We ran TASK on r²SCAN+rVV10 geometries on the TiN/o-Hf0.5Zr0.5O2/TiN stack in short circuit ((001)-oriented Pca2_1 film, Ti-terminated (111) electrodes) (8-cation-plane film, ordered alloy, TiN (rock salt) strained in-plane to the film, abrupt interfaces, single domain, P referenced to cubic fluorite, Ru replacing the metal in the electrode's interfacial plane at the top interface, P pointing toward the top interface) (remark: not checked against measurements; the reference film became distorted at an interface) and found that its shift of the top interface's electron barrier from the unmodified interface's is 2.57 eV.